compound & symmetry & case & method & cell parameter a [Å] & length of lattice vector b [Å] & lattice constant c [Å] & ρ [g/cm3] & average nearest-neighbor distance ⟨d$_{NN}$⟩ [Å] & shortest Si nearest-neighbour distance [Å] \\
\hline
Ti$_2$PdNiSi$_4$ & Pm & at 1.5 GPa & PBEsol & 4.718 & 3.702 & 6.275 & 5.659 & 2.397 & 2.352 \\